Computed values

PBE gives GeSiO4 (P21, monoclinic) (uniaxial [100] strain of +3%) an average electron effective mass of 0.59 m₀. HSE06@PBE gives cubic InKRb2F6 (+3.6% isotropic strain within the (001) plane) a calculated band-gap energy of 7.34 eV.